Al2TeS2 [Cc, #9] / DFT (PBEsol) (remark: doubtful) / average electronic part of the relative permittivity: 7.023 / directionally averaged long-wavelength refractive index: 2.650
Cd3AsBr3 [Pm, #6] / AM05 (remark: doubtful) / average electronic part of the relative permittivity: 5.447 / directionally averaged long-wavelength refractive index: 2.334